Within r2SCAN+rVV10, C₁₂H₁₀Cl₂HgN₂O₄ (P1̄) is found to have an elastic stiffness C44 of 13.3 GPa, an elastic stiffness C55 of 4.9 GPa, an elastic stiffness C66 of 8.9 GPa, an elastic stiffness C14 of -4.4 GPa, an elastic stiffness C15 of 1.7 GPa and an elastic stiffness C16 of -1.9 GPa.